Simulation summary

When Ta2NbVIr4Ge4 (I-42m, No. 121) is calculated with r²SCAN, the volume is 17.5 Å³ per atom.